tin defect in Al24Ga24N48
functional: HSE (32% exact exchange) with Kumagai-Oba charge correction
(+/−) depth: 0.251 eV
correlation energy U: -0.148 eV
optical ionisation energy: 1.70 eV